DFT results

Calculations on the gallium monovacancy (V_Ga) in wurtzite gallium nitride (space group P6$_3$mc, no. 186) (q = -3, defect density 1×10²⁰ cm⁻³, without phonon-carrier scattering, orientational average) with r²SCAN + T-matrix and Boltzmann transport (remark: this method missed its lab check on dopants that give free carriers; the defect's scattering is probably a little low; a lower structure may have been missed; this charge state may not be the stable one) yield a decrease in the lattice contribution to the thermal conductivity at 300 K of 63 % and a thermal resistivity increment ΔW (300 K) of 7.1 m K/kW.
With PBEsol (partly with r²SCAN force constants) + T-matrix and Boltzmann transport, we obtain for a platinum substitutional on silicon in 4H-silicon carbide (space group P6$_3$mc, no. 186) (polytype 4H, site Si_h, q = +2, N$_{def}$ = 1E20 cm^-3, carrier scattering excluded, direction-averaged) (remark: the same calculation in r2SCAN missed its lab check on dopants that give free carriers; the defect's scattering is probably a little low; from a small supercell, whose images affect the defect strongly) a decrease in the lattice contribution to the thermal conductivity at 300 K of 70 % and a thermal resistivity increment ΔW (300 K) of 5.5 m K/kW.
Calculations on an arsenic substitutional on zinc in rhombohedral ZnInGaO$_4$ (indium gallium zinc oxide) (space group R3m, no. 160) (ordered approximant, 1e20 defects/cc, each with charge +1, excl. free-carrier scattering, directional avg.) with PBEsol (partly with r²SCAN force constants) + T-matrix and Boltzmann transport (remark: the same calculation in r2SCAN missed its lab check on dopants that give free carriers; the defect's scattering is probably a little low; the real, disordered material conducts heat much less well; probably a little high, from the phonon mesh; rough, as it relaxed to another structure than r2SCAN's; that move may be an artifact of one k-point) yield a decrease in the lattice contribution to the thermal conductivity at 300 K of 39 % and a thermal resistivity increment ΔW (300 K) of 28 m K/kW.
With PBEsol (partly with r²SCAN force constants) + T-matrix and Boltzmann transport, we obtain for interstitial Na in zinc-blende GaAs (space group F-43m) (charge +1, no free-carrier scattering, 1e20 defects/cm³) (remark: the same calculation in r2SCAN missed its lab check on dopants that give free carriers; the defect's scattering is probably a little low) a decrease in the lattice contribution to the thermal conductivity at 300 K of 23 % and a thermal resistivity increment ΔW (300 K) of 8.2 m K/kW.
Calculations on lithium at a substitutional site in diamond (carbon) (defect charge +1, 2S = 2, Li in a relaxed off-centre position, n$_{def}$ = 1×10²⁰ cm⁻³, phonon-carrier scattering not included) with HSE06 (partly with r²SCAN force constants) + T-matrix and Boltzmann transport (remark: the same calculation in r2SCAN missed its lab check on dopants that give free carriers; leaves out scattering by the defect's spin or reorientation; from a small supercell, whose images affect the defect strongly; rough, as a distortion around the defect is nearly unstable) yield a decrease in the lattice contribution to the thermal conductivity at 300 K of 73 % and a thermal resistivity increment ΔW (300 K) of 1.0 m K/kW.
Calculations on Zr on Al's site in wurtzite AlN (space group P63mc) (neutral, 1 unpaired electron, 1e20 defects/cm³, averaged over directions) with r²SCAN + T-matrix and Boltzmann transport (remark: this method missed its lab check; leaves out scattering by the defect's spin or reorientation; the change in the bonds probably reaches beyond the atoms calculated; the force constants are rough) yield a decrease in the lattice contribution to the thermal conductivity at 300 K of 74 % and a thermal resistivity increment ΔW (300 K) of 8.3 m K/kW.
Calculations on hydrogen in an interstitial position in β-silicon nitride (q = -1, defect density 1×10²⁰ cm⁻³, without phonon-carrier scattering, orientational average) with r²SCAN + T-matrix and Boltzmann transport (remark: this method missed its lab check on dopants that give free carriers; the defect's scattering is probably a little low; this method makes the pure crystal's conductivity far too high; a defect's relative effect may be much too large) yield a decrease in the lattice contribution to the thermal conductivity at 300 K of 31 %.
Calculations on P on B's site in cubic BAs (space group F-43m) (charge +2, no free-carrier scattering, 1e20 defects/cm³) with r²SCAN + T-matrix and Boltzmann transport (remark: this method missed its lab check on dopants that give free carriers) yield a decrease in the lattice contribution to the thermal conductivity at 300 K of 80 % and a thermal resistivity increment ΔW (300 K) of 2.8 m K/kW.
With PBEsol (partly with r²SCAN force constants) + T-matrix and Boltzmann transport, we obtain for a gallium substitutional on aluminum in alpha-alumina (space group R$\bar{3}$c, no. 167) (uncharged defects at 1E20/cm3, mean over crystal directions) (remark: the same calculation in r2SCAN missed its lab check) a decrease in the lattice contribution to the thermal conductivity at 300 K of 14 % and a thermal resistivity increment ΔW (300 K) of 4.6 m K/kW.
With HSE06 (partly with r²SCAN force constants) + T-matrix and Boltzmann transport, we obtain for a tin substitutional on boron in c-boron nitride (charge state +1, free-carrier scattering neglected, defect concentration 1 × 10²⁰ cm⁻³) (remark: the same calculation in r2SCAN missed its lab check on dopants that give free carriers; the defect's scattering is probably a little low; from a small supercell, whose images affect the defect strongly) a decrease in the lattice contribution to the thermal conductivity at 300 K of 64 % and a thermal resistivity increment ΔW (300 K) of 2.0 m K/kW.
Calculations on Sn on In's site in zinc-blende InP (space group F-43m) (charge +1, no free-carrier scattering, 1e20 defects/cm³) with PBEsol (partly with r²SCAN force constants) + T-matrix and Boltzmann transport (remark: the same calculation in r2SCAN missed its lab check on dopants that give free carriers; the defect's scattering is probably a little low) yield a decrease in the lattice contribution to the thermal conductivity at 300 K of 17 % and a thermal resistivity increment ΔW (300 K) of 4.1 m K/kW.
Calculations on Cl on P's site in zinc-blende BP (space group F-43m) (charge +2, no free-carrier scattering, 1e20 defects/cm³) with r²SCAN + T-matrix and Boltzmann transport (remark: this method missed its lab check on dopants that give free carriers) yield a decrease in the lattice contribution to the thermal conductivity at 300 K of 64 % and a thermal resistivity increment ΔW (300 K) of 3.7 m K/kW.